Computed values

According to OFR2, Ta2Mo in P4/nmm (remark: doubtful: it includes the strain energy of another functional's geometry) has an energy of formation of -0.07 eV per atom.

According to DFT-PBEsol, SrScAgSSe2 in Cmcm, orthorhombic has an energy of formation of -1.47 eV per atom.

According to PET-OMat-S (machine-learned potential), Ti6Sn2Pt in P-62m, hexagonal has an energy of formation of -0.44 eV per atom.

At the DFT-PBEsol level, Au2In3Sb in P-4m2, tetragonal shows an energy of formation of -0.18 eV per atom.

At the BLYP level, RhCu2 in P-3m1 (remark: doubtful: it includes the strain energy of another functional's geometry) shows an energy of formation of 0.08 eV per atom.

According to DFT-r2SCAN, Ba3Mg3Cu2Au in P-6, hexagonal has an energy of formation of -0.19 eV per atom.

According to DFT-PBEsol, VFe2S4 in Pm, monoclinic has an energy of formation of -0.71 eV per atom.

According to PET-OMAD-S (machine-learned potential), ordered MgSe0.8Te0.2 in I4/m, tetragonal has an energy of formation of -1.16 eV per atom.

At the WC level, LaPtAuGa2 in P4/nmm, tetragonal (remark: doubtful: it includes the strain energy of another functional's geometry) shows an energy of formation of -0.85 eV per atom.

At the DFT-HSE06 level, ZnSe in R3m shows an energy of formation of -0.87 eV per atom. Measurements on ZnSe (stilleite, F-43m) find a formation enthalpy of -39.1 kcal/mol (298 K).

According to PET-OMat-S (machine-learned potential), Nb2VS6 in Cm, monoclinic (remark: doubtful: it includes the strain energy of another functional's geometry) has an energy of formation of -0.95 eV per atom.

At the BEEF-vdW level, In4Se3S2 in C2/m (remark: doubtful: it includes the strain energy of another functional's geometry) shows an energy of formation of -0.47 eV per atom.

According to optB88-vdW, NbMo2 in Fd-3m, cubic (remark: doubtful: it includes the strain energy of another functional's geometry) has an energy of formation of 0.11 eV per atom.

At the PET-OMat-S (machine-learned potential) level, Hf6In5Sb in Cmmm shows an energy of formation of -0.17 eV per atom.

At the rev-vdW-DF2 level, a freestanding sheet of Ta2Mo3S5Se5 in Cm, monoclinic (1 layer) (remark: doubtful: it includes the strain energy of another functional's geometry) shows an energy of formation of -0.85 eV per atom.

According to PET-OMat-S (machine-learned potential), V4Mo5 in I4/mmm has an energy of formation of -0.11 eV per atom.